Computed values

r2SCAN predicts that the (01-12) surface of ZnInGaO₄ in R3m, no. 160 (terminated by half a layer of In, with O beneath) has an average surface energy of the two slab faces of 1.63 J m-2 and a half the trace of the mean surface stress tensor (tensile positive) of -0.6 N/m.
r2SCAN gives the (101) surface of Be₂SnGeP₄ in I-4, no. 82 (Be-terminated, with P beneath and, on the other side, P-terminated, with Be beneath) an average surface energy of the two slab faces of 1.31 J m-2 and a half the trace of the mean surface stress tensor (tensile positive) of 1.1 N/m.
r2SCAN gives the (101) surface of LaGa₂Al₂ in I4/mmm, no. 139 (La-terminated, with Al beneath and, on the other side, Al-terminated, with Ga beneath) an average surface energy of the two slab faces of 1.10 J m-2 and a half the trace of the mean surface stress tensor (tensile positive) of 1.1 N/m.
r2SCAN+rVV10 gives the (101) surface of Ba₂Bi₃ in Immm, no. 71 (Bi-terminated, with Ba beneath and, on the other side, Ba-terminated, with 2 Bi beneath) an average surface energy of the two slab faces of 0.54 J m-2 and a half the trace of the mean surface stress tensor (tensile positive) of 0.4 N/m.
r2SCAN predicts that the (101) surface of SrAu2ZnSn in I-4m2 (ending in Zn over Au and, on the other side, ending in Sr over Sn) has an average surface energy of the two slab faces of 0.81 J m-2 and a half the trace of the mean surface stress tensor (tensile positive) of -0.2 N/m.
r2SCAN+U gives the (110) surface of GaMoO4 in I41md (ending in 2 O over GaMo) an average surface energy of the two slab faces of 1.21 J m-2, a position of filled surface states above the valence band edge of 1.00 eV and a half the trace of the mean surface stress tensor (tensile positive) of 1.8 N/m.
r2SCAN gives the (101) surface of CoPd₂Pt in P4mm, no. 99 (Pd-terminated, with Co beneath and, on the other side, Pd-terminated, with Pt beneath) an average surface energy of the two slab faces of 1.83 J m-2 and a half the trace of the mean surface stress tensor (tensile positive) of 1.5 N/m.
r2SCAN gives the (10-10) surface of Y₃Ir₂PdSn₃ in P-62m, no. 189 (Sn-terminated, with Ir beneath and, on the other side, YPdSn-terminated, with Sn beneath) an average surface energy of the two slab faces of 1.32 J m-2 and a half the trace of the mean surface stress tensor (tensile positive) of 1.4 N/m.
r2SCAN gives the (001) surface of MnSn3 in Cmce (ending in half a plane of Sn over 4 Sn and, on the other side, ending in half a plane of Sn over 2 Mn) an average surface energy of the two slab faces of 0.69 J m-2 and a half the trace of the mean surface stress tensor (tensile positive) of -0.1 N/m.
r2SCAN predicts that the (11-21) surface of LaPdTl in P-62m, no. 189 (terminated by half a layer of PdTl, with La beneath and, on the other side, terminated by half a layer of PdTl, with 2 Pd beneath) has an average surface energy of the two slab faces of 0.94 J m-2 and a half the trace of the mean surface stress tensor (tensile positive) of 0.9 N/m.
r2SCAN predicts that the (100) surface of Mg4RhPd in P4/mmm (ending in Mg2Rh over Mg2Pd and, on the other side, ending in Mg2Pd over Mg2Rh) has an average surface energy of the two slab faces of 1.47 J m-2 and a half the trace of the mean surface stress tensor (tensile positive) of 1.4 N/m.
r2SCAN+rVV10 gives the (011) surface of SbN₂F₅ in Immm, no. 71 (N-terminated, with N beneath and, on the other side, F-terminated, with F and SbF beneath) an average surface energy of the two slab faces of 0.085 J m-2 and a half the trace of the mean surface stress tensor (tensile positive) of 0.0 N/m.
r2SCAN predicts that the (111) surface of TbNi4Au in F-43m (ending in 3 Ni over Au and, on the other side, ending in Tb over Ni) has an average surface energy of the two slab faces of 1.84 J m-2 and a half the trace of the mean surface stress tensor (tensile positive) of 1.6 N/m.
r2SCAN predicts that the (010) surface of Y₃Pd₃InAl₂ in Amm2, no. 38 (Pd-terminated, with Y beneath and, on the other side, Al-terminated, with YPdIn beneath) has an average surface energy of the two slab faces of 1.37 J m-2 and a half the trace of the mean surface stress tensor (tensile positive) of 0.5 N/m.
r2SCAN gives the (10-11) surface of hexagonal C40 TiSi₂ (terminated by 2 Si, with Si beneath and, on the other side, Si-terminated, with TiSi beneath) an average surface energy of the two slab faces of 1.92 J m-2 and a half the trace of the mean surface stress tensor (tensile positive) of 0.7 N/m.
r2SCAN predicts that the (110) surface of Mo2MnB2 in P4/mbm (ending in Mo over 2 Mn and, on the other side, ending in B over Mo2B2) has an average surface energy of the two slab faces of 3.37 J m-2 and a half the trace of the mean surface stress tensor (tensile positive) of 2.9 N/m.
r2SCAN predicts that the (101) surface of ErFe₂Ge₂ in I4/mmm, no. 139 (Er-terminated, with Fe beneath and, on the other side, Fe-terminated, with Ge beneath) has an average surface energy of the two slab faces of 1.68 J m-2 and a half the trace of the mean surface stress tensor (tensile positive) of -0.2 N/m.
r2SCAN predicts that the (10-11) surface of Zr₅C₄N in R-3m, no. 166 (terminated by half a layer of C, with Zr and N beneath and, on the other side, terminated by half a layer of C, with Zr, C, Zr, C, Zr and C beneath) has an average surface energy of the two slab faces of 3.34 J m-2 and a half the trace of the mean surface stress tensor (tensile positive) of -1.2 N/m.
r2SCAN gives the (10-11) surface of BaCu₂Ga in R-3m, no. 166 (Ga-terminated, with Cu beneath and, on the other side, Cu-terminated, with Ba beneath) an average surface energy of the two slab faces of 0.98 J m-2 and a half the trace of the mean surface stress tensor (tensile positive) of 0.1 N/m.
r2SCAN gives the (101) surface of CuGaSeS in I212121 (ending in Se over Ga and, on the other side, ending in Cu over S) an average surface energy of the two slab faces of 0.51 J m-2 and a half the trace of the mean surface stress tensor (tensile positive) of -0.1 N/m.
r2SCAN predicts that the (101) surface of Ti₂Pd₂InBi in I-42d, no. 122 (Pd-terminated, with TiBi, Pd and TiIn beneath and, on the other side, TiBi-terminated, with Pd and TiIn beneath) has an average surface energy of the two slab faces of 1.43 J m-2 and a half the trace of the mean surface stress tensor (tensile positive) of 1.5 N/m.
r2SCAN+rVV10 gives the (001) surface of Sc₅Se₈ in C2/m, no. 12 (terminated by 2 Se, with 3 Sc beneath and, on the other side, Se-terminated, with Se and 2 Sc beneath) an average surface energy of the two slab faces of 0.60 J m-2 and a half the trace of the mean surface stress tensor (tensile positive) of -0.1 N/m.
r2SCAN predicts that the (20-21) surface of AgAlO2 in P63/mmc (ending in O (out of AgO) over Ag (out of AgO), O, Al and AgO and, on the other side, ending in O over O (out of AgO), Al, Ag (out of AgO) and O) has an average surface energy of the two slab faces of 1.26 J m-2 and a half the trace of the mean surface stress tensor (tensile positive) of 1.8 N/m.
r2SCAN gives the (01-12) surface of Y5Hf3N8 in R-3m (ending in 2 N over Y3Hf and, on the other side, ending in Y2Hf2N4 over 2 N) an average surface energy of the two slab faces of 1.35 J m-2 and a half the trace of the mean surface stress tensor (tensile positive) of 2.9 N/m.
r2SCAN+rVV10 gives the (110) surface of Ag2CdGeTe4 in I-4 (ending in AgGeTe2 over Te and, on the other side, ending in Te over AgCd) an average surface energy of the two slab faces of 0.44 J m-2 and a half the trace of the mean surface stress tensor (tensile positive) of 0.7 N/m.
r2SCAN predicts that the (001) surface of tetragonal SrZrO₃ in I4/mcm, no. 140 (ZrO₂-terminated, with SrO beneath and, on the other side, SrO-terminated, with ZrO₂ beneath) has an average surface energy of the two slab faces of 1.27 J m-2, a position of filled surface states above the valence band edge of 0.78 eV and a half the trace of the mean surface stress tensor (tensile positive) of 0.7 N/m.
r2SCAN+rVV10 gives the (11-1) surface of Ag₂Al₂Te₃S in C2, no. 5 (AlTe-terminated, with Te beneath and, on the other side, S-terminated, with AgAlTe beneath) an average surface energy of the two slab faces of 0.49 J m-2 and a half the trace of the mean surface stress tensor (tensile positive) of 0.7 N/m.
r2SCAN predicts that the (001) surface of Sc₅AsSe₄ in Immm, no. 71 (terminated by half a layer of ScSe, with ScSe beneath and, on the other side, terminated by half a layer of ScSe, with Se beneath) has an average surface energy of the two slab faces of 0.78 J m-2 and a half the trace of the mean surface stress tensor (tensile positive) of 0.9 N/m.
r2SCAN predicts that the (111) surface of inverse perovskite Ti₃InN (N-terminated, with Ti₃In beneath and, on the other side, Ti₃In-terminated, with N beneath) has an average surface energy of the two slab faces of 1.87 J m-2 and a half the trace of the mean surface stress tensor (tensile positive) of 1.0 N/m.
r2SCAN predicts that the (110) surface of BaAg₃Al₂ in Cmcm, no. 63 (Ag-terminated, with Ag beneath and, on the other side, Ba-terminated, with 2 Al beneath) has an average surface energy of the two slab faces of 0.78 J m-2 and a half the trace of the mean surface stress tensor (tensile positive) of 0.4 N/m.
r2SCAN gives the (011) surface of Ag₃Sn in Imm2, no. 44 (Sn-terminated, with Ag beneath and, on the other side, Ag-terminated, with Ag and Ag beneath) an average surface energy of the two slab faces of 0.72 J m-2 and a half the trace of the mean surface stress tensor (tensile positive) of 1.4 N/m.
r2SCAN predicts that the (101) surface of CuPdRhS₄ in Imma, no. 74 (Rh-terminated, with Cu beneath and, on the other side, Cu-terminated, with 3 S beneath) has an average surface energy of the two slab faces of 0.98 J m-2 and a half the trace of the mean surface stress tensor (tensile positive) of 0.0 N/m.